Simulation summary

## monoclinic tin(II) monofluorophosphate (No. 14)
r2SCAN+rVV10 results
theoretical band-gap energy: 3.68 eV

## triclinic SrAg₃Ga₉ (No. 2), neutral Ga vacancy (site 4 of 5), 26-atom cell
OFR2 results
remark: doubtful: a label or description may not fit the structure that was computed
DOS within ~0.4 eV of EF: 0.329 states/eV per atom

## InAlS3, sheet
DFT-r2SCAN results
ionisation energy: 7.23 eV

## hexagonal HfIrIn(101̄0) surface (No. 189), 22.1 Å film
DFT-r2SCAN results
DOS within ~0.2 eV of EF: 0.395 states/eV per atom

## hexagonal barium oxide(101̄0) surface (No. 194), 7.8 Å film
DFT-PBEsol results
conduction band minimum below the vacuum level: 1.10 eV
experiment: BaO (Fm-3m): electron affinity 1.3 eV

## trigonal CaLaAl₂Si₂ (No. 164), Na replacing Ca, 1 in 4
OFR2 results
DOS within ~0.4 eV of EF: 0.436 states/eV per atom

## lacroixite (NaAlPO₄F), As replacing P, 1 in 4
DFT-HSE06 results
theoretical largest gap near EF: 6.922 eV
theoretical energy gap between occupied and unoccupied states: 6.922 eV

## Rh2Pt (Pnma), (100) surface, 10.8 Å film
DFT (LDA) results
remark: doubtful: it includes the strain energy of another functional's geometry
surface energy: 2.83 J/m^2

## Pb5SnS4Se2 (P-3m1)
MS2 results
remark: doubtful: it includes the strain energy of another functional's geometry
ΔHf: -0.51 eV/atom

## monoclinic Sn₂WMo₂S₁₀ (No. 8)
r2SCAN+D3(BJ) results
atomic volume: 20.0 Å^3/atom

## monoclinic wolframite-type CuWO4 (P2/c), (010) surface, 5.5 Å film
PBEsol+SOC results
remark: not the ground state
theoretical band-gap energy: 0.00 eV
experiment: bulk CuWO4 (P-1): band gap 2.3 eV

## hexagonal CaCu₂Zn₃ (No. 191), Na replacing Ca, 1 in 6
DFT-r2SCAN results
lattice parameter along the a axis: 5.198 Å
lattice constant c: 4.101 Å
avg. dopant–NN distance (18 neighbors): 3.195 Å
relative change in mean atomic volume: -0.323 %

## orthorhombic CoTeBr (No. 59), two-dimensional crystal, 1 layer
DFT-HSE06 results
DOS within ~0.2 eV of EF: 0.231 states/eV per atom
degree of spin polarisation around EF: 13.29 %
maximum local spin moment: 0.801 Bohr magnetons

## cubic TaRhCu₄ (No. 216)
BLYP results
DOS within ~0.4 eV of EF: 0.438 states/eV per atom

## cubic CaTl₃(311) surface (No. 221), 5.7 Å film
DFT-PBEsol results
remark: doubtful
DOS within ~0.2 eV of EF: 0.477 states/eV per atom

## Rb2MoO2S2 (C2/c)
SCAN0 results
theoretical largest gap near EF: 4.093 eV
theoretical energy gap between occupied and unoccupied states: 4.093 eV